Computed values

Within PET-OMAD-S (machine-learned potential), TiSiC2 [R3m] is found to have a softest optical mode frequency at q = 0 (negative if unstable) of 159.0 cm⁻¹.